Crystal & Space group & Method & Remark & Highest Γ-point phonon frequency [cm⁻¹] \\
\hline
ThS$_2$ & P4/nmm, no. 129 & DFT-r2SCAN & without LO-TO splitting & 342 \\
Ti$_4$IrNi$_3$ & R$\bar{3}$m, no. 166 & DFT-HSE06 & without LO-TO splitting & 280 \\
C$_{26}$H$_{28}$N$_4$O$_2$ & P2$_1$/c, no. 14 & rVV10 & without LO-TO splitting & 3133 \\
Zr$_4$CdC$_2$As & P$\bar{6}$m2, no. 187 & SevenNet-0 (machine-learned potential) & without LO-TO splitting & 453 \\
Sr3FeBi2O9 & P-3m1 & SevenNet-0 (machine-learned potential) & without LO-TO splitting & 620 \\
Ta$_4$VMn$_5$ & P4/mmm, no. 123 & DFT-HSE06 & without LO-TO splitting & 374 \\
CrRh$_6$Au & P4/mmm, no. 123 & SevenNet-l3i5 (machine-learned potential) & without LO-TO splitting & 216 \\
AgCuCdSiSe$_4$ & I$\bar{4}$, no. 82 & DFT-PBEsol & without LO-TO splitting & 395 \\
InGa$_3$Al$_4$N$_2$As$_6$ & Cm, no. 8 & SevenNet-0 (machine-learned potential) & without LO-TO splitting & 406 \\
CaRuAs & P4/nmm, no. 129 & rVV10 & without LO-TO splitting & 227 \\
CrHgO$_2$ & R$\bar{3}$m, no. 166 & PET-OMat-S (machine-learned potential) & without LO-TO splitting & 506 \\
FePdNi$_6$ & P4/mmm, no. 123 & DFT-r2SCAN & without LO-TO splitting & 279 \\